AlP (aluminum phosphide) (F-43m, no. 216), [100] tensile deformation with full transverse and shear relaxation | DFT-r2SCAN | transverse strain perpendicular to the loading direction and to [010] at 1% tensile strain: -0.3 % | transverse strain perpendicular to the loading direction and to [010] at 2.5% tensile strain: -0.8 % | transverse strain perpendicular to the loading direction and to [010] at 5% tensile strain: -1.5 % | transverse strain perpendicular to the loading direction and to [010] at 7.5% tensile strain: -2.2 % | transverse strain perpendicular to the loading direction and to [010] at 10% tensile strain: -2.8 % | transverse strain perpendicular to the loading direction and to [010] at 12.5% tensile strain: -3.3 %
Cu (copper) (Fm-3m, no. 225), ordered alloy with iridium at a site fraction x = 1/16 on the copper sublattice, charge-neutral Cu$_{15}$Ir supercell (Im-3m) under uniaxial tensile stress along [110] | DFT-r2SCAN | [001] lateral strain at a longitudinal tensile strain of 1%: -0.8 % | [001] lateral strain at a longitudinal tensile strain of 2.5%: -2.1 % | [001] lateral strain at a longitudinal tensile strain of 5%: -4.5 % | [001] lateral strain at a longitudinal tensile strain of 6.2%: -5.8 % | [001] lateral strain at a longitudinal tensile strain of 7.5%: -7.3 % | [001] lateral strain at a longitudinal tensile strain of 8.1%: -8.0 %
Ru (P63/mmc), ordered alloy with Ir on 1 of 16 Ru sites, neutral Ru15Ir cell of symmetry P-6m2, in tension along [0001], other stresses relaxed | DFT-r2SCAN | [2-1-10] lateral strain at a longitudinal tensile strain of 11%: -1.9 % | [2-1-10] lateral strain at a longitudinal tensile strain of 12.5%: -2.1 % | [2-1-10] lateral strain at a longitudinal tensile strain of 15%: -2.6 %
TaAl$_3$ (tantalum trialuminide) (I4/mmm, no. 139), D022 structure, uniaxial tension along [001] at a constant hydrostatic pressure of 8 GPa, all other stress components relaxed, stress and strain measured from the hydrostatic state | DFT-r2SCAN | transverse strain perpendicular to the loading direction and to [100] at 1% tensile strain: -0.2 % | transverse strain perpendicular to the loading direction and to [100] at 2.5% tensile strain: -0.4 % | transverse strain perpendicular to the loading direction and to [100] at 5% tensile strain: -0.7 % | transverse strain perpendicular to the loading direction and to [100] at 7.5% tensile strain: -1.0 % | transverse strain perpendicular to the loading direction and to [100] at 10% tensile strain: -1.3 % | transverse strain perpendicular to the loading direction and to [100] at 12.5% tensile strain: -1.5 %